First-principles data

OH-terminated α-cristobalite SiO2(101) with 4.9 single Si-OH groups per nm², band of the antisymmetric Si-O stretch of O bonded to two Si (one mode per cell) at the reacting site before the step O-SiMe3* + SiH2Cl2 → O-SiH2Cl* + SiMe3Cl (earlier: SiMe3(NMe2) binds at O-H and loses NMe2 as HNMe2), 1.6 nm² surface cell by DFT (PBEsol) (remark: such values missed their lab check in r2SCAN+rVV10) → band position (harmonic approximation) 1055 cm^-1
bixbyite Sc2O3, Mg_Sc–H_i pair, charge 0, C1 symmetry, local vibrational mode: the 3rd highest of 3, a bend or wag of H across its bond to O by PBEsol at r2SCAN's lattice → harmonic wavenumber ν̃ 964 cm^-1